Task: estimate the r²SCAN result for sodium substituting for silicon in 4H-SiC in No. 186 (lattice site of multiplicity 2 and Wyckoff letter a, bonded to 4 C, bond lengths averaging 1.88 Å).
Answer: shortest Na–C bond length, q = -1 2.18 Å, magnitude of the Na displacement from its lattice site for defect charge -1 0.09 Å, shortest Na–C bond length, q = -3 2.19 Å and magnitude of the Na displacement from its lattice site for defect charge -3 0.04 Å